DFT results

DFT (PBEsol) run on TiIr2 (No. 12), Ir-site Fe (Fe_Ir) (next to 7 Ir and 5 Ti), 1 in 24 finished: electronic density of states near the Fermi level (within about 0.4 eV) = 0.636 states/eV per atom, spin polarization near the Fermi level = -3.88 %, total spin moment ms of the cell = 1.324 μB, largest local magnetic moment (spin contribution) = 1.629 μB
AM05 run on SrHfPd2 (No. 123) finished: electronic density of states near the Fermi level (within about 0.4 eV) = 0.587 states/eV per atom